At the HSE06 level, AlAuCa (Pnma, No. 62) (r2SCAN structure, axes b < a < c) shows a ⟨vF⟩ of 7.76 ×10⁵ m/s.